{"formula": "FeCo8Ni3", "sg": "P-31m", "xc": "HSE", "calculated E_gap [eV]": 0.00}
{"formula": "Zn4Cd2S3Se3", "sg": "Pm, #6", "case": "neutral V_Cd (site 2 of 2), 24-atom supercell, referenced to the pure elements", "xc": "optB88-vdW", "remark": "doubtful: it includes the strain energy of another functional's geometry", "energy of formation [eV]": 2.80}